Simulation summary

Cs2PtIClBr2 in Pm by r²SCAN+D3(BJ) (remark: doubtful) → electron effective mass 0.76 mₑ
W2SeTe3 in P2/m, 2D slab, N = 4 layers by r²SCAN+rVV10 → electron effective mass 0.49 mₑ